Calculated properties

LaAu2Si2 (I4/mmm) by DFT (r2SCAN) → magnetic moment 0.00 μB per atom
Cs2InGaTe4 (C2/c), temperature: 300 by Boltzmann equation in PET-MAD, on a structure that the potential relaxed and DFT didn't → share of the lattice thermal conductivity that is tunnelling between modes at 300 K by the Boltzmann equation in a learned potential 41.20 %, share of the heat-carrying phonons' scattering that is by four-phonon collisions at 300 K by the Boltzmann equation in a learned potential 14.7 %, free path beyond which half of the heat is carried at 300 K by the Boltzmann equation in a learned potential 14.9 nm, lattice thermal conductivity along a at 300 K by the Boltzmann equation in a learned potential 0.30 W/(m K), lattice thermal conductivity along b at 300 K by the Boltzmann equation in a learned potential 0.28 W/(m K), lattice thermal conductivity along c at 300 K by the Boltzmann equation in a learned potential 0.19 W/(m K)
Ba2Th3N4 (P-3m1) by r2SCAN, from the optical spectrum → plasma energy of the free electrons 3.67 eV
Ba2BiO4 (112) surface (I4/mmm) by DFT (r2SCAN) → work function 2.41 eV